zirconium nitride (ZrN) (Fm-3m), under uniaxial strain perpendicular to (111), in-plane lattice parameters fixed | r2SCAN meta-GGA (remark: not checked against measurements; in r2SCAN an instability sets in before the peak) | σ_ideal (uniaxial strain, first true-stress peak): 86.4 GPa | ε_eng at peak tensile stress: 45 % | ideal strength divided by the uniaxial-strain modulus: 0.201